Simulation summary

| Formula | Space group | System | Theory | Remark | Maximum zone-center phonon frequency (no LO-TO splitting) [cm^-1] |
|---|---|---|---|---|---|
| CdZnSSe | #160 | fixed MgZnSSe cell | DFT (LDA) | without LO-TO splitting | 333 |
| Pt3Cu4Sn | C2/m | - | DFT (PBEsol) | without LO-TO splitting | 223 |
| NaAu3ZrSe2S2 | #35 | - | PET-MAD-S 1.6+D3(BJ) (machine-learned potential) | without LO-TO splitting | 385 |
| TlAuCdS2 | P2/c | - | DFT (r2SCAN) | without LO-TO splitting | 329 |